First-principles data

- low-density non-crystalline InGaZnO4 (mass density 5.24 g/cm³), Ga atom (bonded to 4 O; 3.12 Å from the defect) at interstitial H (charge -1; as a hydroxyl; nearest metals In at 2.6 Å, Zn at 2.6 Å, Ga at 3.0 Å, Ga at 3.0 Å and Ga at 3.1 Å): r²SCAN (remark: such values missed their lab check; a learned potential made the glass; metals trap two of the electrons, and in HSE06 such forms are almost never as stable as charge +1) nuclear quadrupole coupling constant C_Q of ⁷¹Ga 24.7 MHz, ηQ 0.36